DFT results

At the r²SCAN on HSE06 geometries level, the Ca_Al–Ge_Al pair in wurtzite aluminum nitride (charge -1, spin 1/2, about C1 symmetry, nucleus: N with 3 Al at 1.86 to 1.87 Å and 1 Ge at 1.97 Å, 1.97 Å from the atom with the most spin) (remark: this charge is never the stable one) shows a quadrupole coupling eQVzz/h of ¹⁴N of 1.27 MHz and a net spin on the atom (in its Voronoi cell) of 0.157 electrons. At the r²SCAN on HSE06 geometries level, the Zn_Ga–Zn_Ga pair in α-gallium nitride (charge 0, spin 1, about Cs symmetry, nucleus: N with 2 Ga at 1.93 Å and 2 Zn at 2.06 Å, with the most spin) (remark: probably depends on the cell's size) shows a quadrupole coupling eQVzz/h of ¹⁴N of 1.92 MHz and a net spin on the atom (in its Voronoi cell) of 0.465 electrons. According to r²SCAN on HSE06 geometries, C on B's site next to Mg on B's site in h-BN (P63/mmc) (at the measured lattice, charge -1, spin 1/2, about C1 symmetry, nucleus: N with 1 C at 1.43 Å and 2 B at 1.44 to 1.51 Å, 1.43 Å from the atom with the most spin) (remark: this charge is never the stable one) has a quadrupole coupling eQVzz/h of ¹⁴N of 2.37 MHz and a net spin on the atom (in its Voronoi cell) of 0.007 electrons.